Computed values

Formula	Symmetry	System	Functional	Computed energy gap [eV]
Al3Ta2Sc2	P6/mmm	-0.5% equibiaxial strain in (0001)	PBE	0.0
TaK3O8	I-42m	+0.75% equibiaxial strain in (001)	HSE06@PBE	5.6